Simulation summary

At the PET-MAD-S 1.6 (machine-learned potential) level, SrZrO3 (#221) (5 GPa) (remark: without LO-TO splitting) shows a highest-frequency Γ mode without LO–TO splitting of 600 cm⁻¹. According to PET-OMat-S (machine-learned potential), MgCdB2C2 (Pmm2) (remark: doubtful: it relaxed to a cell whose proportions differ from the given one's by over 8%; without LO-TO splitting) has a highest-frequency Γ mode without LO–TO splitting of 1263 cm⁻¹.